DFT results

## titanium indium nitride Ti₂In₂N (R-3m)
r2SCAN results
Δa/a (%) per 1% ΔV/V: 0.45
axial strain εc (%) at a volume strain of 1%: 0.10